Simulation summary

DFT (r2SCAN) gives Ru3Ta5 in P4/mmm a lattice parameter a of 3.170 Å, a unit cell dimension c of 12.97 Å, a crystal density of 15.39 g/cm³ and a nearest-neighbor distance averaged over all atoms of 2.745 Å.